* α-cristobalite SiO2(101) with 4.9 single silanols per nm², reaction O-H* + Si2Cl6 + NH3 → O-Si(SiCl3)Cl2* + NH3·HCl (first ligand exchange; SiCl3 = trichlorosilyl), 1.63 nm² cell: RPBE//r2SCAN+rVV10 (remark: not checked against measurements) coadsorption energy of the two molecules before reaction (negative when bound) 0.05 eV